Calculated properties

r²SCAN-D4//ωB97X-D3(BJ) gives the gas-phase dissociative electron attachment e⁻ + Ti(CF3)(OMe)3 → Ti(CF3)(OMe)2 + OCH3⁻ (remark: not checked against measurements) a thermodynamic threshold (T = 0 K) of 2.81 eV.

r²SCAN ΔSCF predicts that an O atom (bonded to 3 Ti at 2.08 to 2.16 Å, 1 Al at 2.11 Å and 1 Hf at 2.15 Å; bonded to the added Al; 1.2 Å outside the electrode's outer plane that the polarization points towards) at Al on N's site (in the electrode's outer plane that the polarization points towards) in a stack of TiN(111)/o-Hf₀.₅Zr₀.₅O₂/TiN(111) capacitor with 5.6 excess O atoms/nm² (remark: atoms' shifts narrowly missed their lab check; one small model of the interface; the oxide has a head-to-head domain wall; includes a wider rearrangement of the stack; atoms move off their sites; the oxide's binding energies are probably too high) has a Fermi-level-referenced O 1s binding energy (calibrated with one measured line) of 531.83 eV.

HSE06-D3(BJ)//r²SCAN+rVV10 with a ωB97M-V cluster correction predicts that the reaction SiH4(g) → SiH3* + H* (dissociative adsorption) at two bonded surface atoms (bare Ge and bare Ge) on otherwise H-covered Si(110) (1.25 nm² cell) (remark: not checked against measurements) has an adsorption energy of the reactant before it reacts (negative values mean binding) of -0.38 eV and a reaction energy relative to the separated reactants of -1.80 eV.

harmonic transition-state theory on r²SCAN+rVV10//rev-vdW-DF2 predicts that the reaction RuI3* → RuI2* + I* on Ru/Si-terminated CsCl-type RuSi(110) (remark: the same calculation in rev-vdW-DF2 missed its lab check on barriers) has a log₁₀ of the forward rate constant kf (s⁻¹) at 200 °C of 10.5, a log₁₀ of the forward rate constant kf (s⁻¹) at 300 °C of 10.8, a log₁₀ of the forward rate constant kf (s⁻¹) at 400 °C of 11.0 and a log10 of the backward rate constant in site⁻¹ s⁻¹ at 300 °C and unit coverages of 10.4.